When monoclinic Si₂H₈NO₂P (No. 14) is calculated with HSE06+D3, the calculated band gap is 4.32 eV.

When Sn6H18F2N2Pd (C2/m) (at 3 GPa) is calculated with MN15, the calculated band gap is 4.71 eV.

We ran HSE on Pu2O2S (P-3m1) (+2.4% uniaxial strain along [0001]) and found that its calculated band gap is 0.76 eV.

We ran r²SCAN on cubic HfZrIr₆B (No. 216) (biaxially strained by -1.5% in the (001) plane) and found that its calculated band gap is 0.00 eV.

Measurements on SnO2 (phase not stated) find a band gap of 3.5 eV (approximate value, undoped n-type). We ran GGA-PBEsol on anatase-type SnO₂ and found that its calculated band gap is 1.61 eV.

We ran HSE on rhombohedral Rh₂CoAgAl₄ (No. 166) and found that its calculated band gap is 0.00 eV.

In experiments on unstrained AgGaS2 (I-42d), the band gap is 2.64 eV (300 K, direct, absorption). We ran vdW-DF on tetragonal AgGaS₂ (biaxially strained by -0.8% in the (110) plane) and found that its calculated band gap is 1.42 eV.

We ran r²SCAN on trigonal Nb₅TaC₃N₃ (No. 156) and found that its calculated band gap is 0.00 eV.

We ran HSE on orthorhombic Sr₂HfZrP₄ (No. 74) and found that its calculated band gap is 0.00 eV.

When tetragonal LaAu₂Si₂ (No. 129) is calculated with HISS, the calculated band gap is 0.00 eV.

We ran HSEsol on orthorhombic YIrGe₂ (No. 63) (under an applied pressure of 6 GPa) and found that its calculated band gap is 0.00 eV.

We ran HSE on monoclinic Pd₃Se₄ (No. 12) (ε = -1.5% along [100], all other strain components zero) and found that its calculated band gap is 0.00 eV.

When tetragonal Ta₂TiMo₅ (No. 139) is calculated with MS-PBEl, the calculated band gap is 0.00 eV.

We ran GGA-PBEsol on BaSr2Mg3O6 (C2) (+1.5% shear strain between [100] and [010]) and found that its calculated band gap is 3.06 eV.

We ran HSE12 on orthorhombic NbPdSi (No. 62) (biaxially strained by +1% in the (001) plane) and found that its calculated band gap is 0.00 eV.

We ran r²SCAN on tetragonal Rb₂TiH₅ (No. 123) and found that its calculated band gap is 0.00 eV.